First-principles data

compound  space group  system  functional  distance between the Y-N neighbours that the load stretches most (at 0% tensile strain) [Å]  distance between the Y-N neighbours that the load stretches most (at 1% tensile strain) [Å]  distance between the Y-N neighbours that the load stretches most (at 2.5% tensile strain) [Å]  distance between the Y-N neighbours that the load stretches most (at 5% tensile strain) [Å]  distance between the Y-N neighbours that the load stretches most (at 7.5% tensile strain) [Å]  distance between the Y-N neighbours that the load stretches most (at 10% tensile strain) [Å]
AlN  P63mc  ordered substitutional alloy with Y occupying 1/2 of the Al sites, WZ structure, P3m1 AlYN2 cell, charge state q = 0, Y substituted on whole (0001) planes, tension ∥ [0001], other σij = 0  DFT (r2SCAN)  2.345  2.353  2.367  2.398  2.440  2.496